First-principles data

Compound & Space group & System & Method & Remark & E_f [eV] \\
\hline
TaNbMoMn & No. 216 & neutral Mn on the Mo site (MnMo), 32-atom cell, chemical potentials of the pure elements & optPBE-vdW & - & -0.20 \\
BaSrPBr & No. 160 & neutral missing P atom (VP), 28-atom cell, chemical potentials of the pure elements & MS0 & doubtful: it includes the strain energy of another functional's geometry & 3.76 \\
Hf3ZrC2Sn2 & No. 156 & neutral Zr on the Hf site (ZrHf) (site 2 of 3), 32-atom cell, chemical potentials of the pure elements & r2SCAN+SOC & - & -0.10 \\
SnGe11 & No. 115 & neutral missing Ge atom (VGe) (site 4 of 6), 24-site supercell, μ_Ge at the Ge-rich limit & DFT-HSE06 & doubtful: it includes the strain energy of another functional's geometry & 3.04 \\
VMo5Ge2 & No. 115 & neutral Ge on the Mo site (Ge_Mo) (next to 2 V), 32-atom cell, chemical potentials of the pure elements & DFT-HSE06 & doubtful: it includes the strain energy of another functional's geometry & 1.85 \\
KAuO2 & No. 63 & neutral Li in an interstitial position (Li_i), 48-atom cell, chemical potentials of the pure elements & DFT-r2SCAN & - & -0.74 \\
Y4Au3Al & No. 25 & neutral Au on the Y site (AuY) (next to 4 Al and 3 Au), 32-atom cell, chemical potentials of the pure elements & PET-MAD-S 1.6 (machine-learned potential) & - & 0.72 \\
BaFeAl3 & No. 221 & neutral C in an interstitial position (C_i), 35-atom cell, chemical potentials of the pure elements & PET-OMat-S (machine-learned potential) & - & 1.47 \\
Bi2O3 & No. 60 & neutral He in an interstitial position (He_i), 40-site supercell, μ_Bi at the Bi-rich limit & DFT-PBEsol & - & 0.77 \\
K2Li2PbO4 & No. 12 & neutral native Li interstitial (Li_i), 27-atom cell, chemical potentials of the pure elements & SevenNet-0 (machine-learned potential) & - & -1.24 \\
In3P2Sb & No. 156 & neutral native P interstitial (P_i), 48-atom cell, chemical potentials of the pure elements & rev-vdW-DF2 & doubtful: it includes the strain energy of another functional's geometry & 2.26 \\
ZrTiN & C2/m & neutral N interstitial, 36-atom cell, from the pure elements & DFT-r2SCAN & - & -3.84 \\